{"formula": "BeMn₂F₆", "sg": "C2/c", "xc": "r²SCAN+DMFT at 600 K, paramagnetic", "maximum instantaneous local moment along a single axis (DMFT) [μB]": 4.94, "maximum persistent local magnetic moment along one axis in the paramagnetic state (DMFT) [μB]": 4.93, "DMFT band gap in the paramagnetic phase [eV]": 7.0}
{"formula": "paramontroseite VO₂", "sg": "Pnma", "measured": "VO2 (phase not stated): band gap 0.6 eV (insulating phase)", "xc": "r²SCAN+DMFT at 600 K, paramagnetic", "maximum instantaneous local moment along a single axis (DMFT) [μB]": 1.56, "maximum persistent local magnetic moment along one axis in the paramagnetic state (DMFT) [μB]": 0.70, "gap in the paramagnetic DMFT spectral function [eV]": 0.0}
{"formula": "CuNi3O6", "sg": "Cmmm", "xc": "r²SCAN+DMFT at 600 K, paramagnetic", "maximum instantaneous local moment along a single axis (DMFT) [μB]": 1.32, "maximum persistent local magnetic moment along one axis in the paramagnetic state (DMFT) [μB]": 0.78, "gap in the paramagnetic DMFT spectral function [eV]": 0.0}
{"formula": "Co₂As₂O₅", "sg": "P-1", "xc": "PBEsol+DMFT at 600 K, paramagnetic", "maximum instantaneous local moment along a single axis (DMFT) [μB]": 2.91, "maximum persistent local magnetic moment along one axis in the paramagnetic state (DMFT) [μB]": 2.89, "DMFT band gap in the paramagnetic phase [eV]": 3.4}
{"formula": "AlVBO₄", "sg": "P4₁22", "xc": "PBEsol+DMFT at 600 K, paramagnetic", "maximum instantaneous local moment along a single axis (DMFT) [μB]": 2.89, "maximum persistent local magnetic moment along one axis in the paramagnetic state (DMFT) [μB]": 2.76, "DMFT band gap in the paramagnetic phase [eV]": 1.4}
{"formula": "Cr₂Mn₃H₅", "sg": "P-3m1", "case": "double counting: fixed, bands: r2scan, kelvin: 600", "xc": "r²SCAN+DMFT at 600 K with a fixed double counting, paramagnetic", "maximum instantaneous local moment along a single axis (DMFT) [μB]": 2.69}
{"formula": "Ti₂Si₂O₇", "sg": "Fdd2", "xc": "r²SCAN+DMFT at 600 K, paramagnetic", "maximum instantaneous local moment along a single axis (DMFT) [μB]": 1.30, "maximum persistent local magnetic moment along one axis in the paramagnetic state (DMFT) [μB]": 0.98, "DMFT band gap in the paramagnetic phase [eV]": 1.6}